Calculated properties

| Crystal | Space group | System | Method | Remark | Result |
|---|---|---|---|---|---|
| KGeBiBr2 | No. 187 | external pressure of 1.5 GPa | GGA-PBEsol | - | density of electronic states g(E) within roughly 0.2 eV on either side of the Fermi level 1.025 states/eV per atom |
| TiCuO2 | No. 166 | - | GGA-PBEsol | - | density of electronic states g(E) within roughly 0.2 eV on either side of the Fermi level 0.561 states/eV per atom; average electron speed at the Fermi level 3.044 10⁵ m/s |
| TaWS2Se2 | No. 187 | - | r²SCAN | - | density of electronic states g(E) within roughly 0.2 eV on either side of the Fermi level 0.423 states/eV per atom |
| perovskite-type Mn4C | Pm-3m | -3% biaxial strain in the (111) plane | optB86b-vdW | doubtful | density of electronic states g(E) within roughly 0.2 eV on either side of the Fermi level 0.843 states/eV per atom; spin polarization P close to the Fermi level 49.69 %; largest atomic spin magnetic moment 2.993 μB; strain energy Es 26.94 meV per atom; average in-plane stress (tensile positive) -14.13 GPa |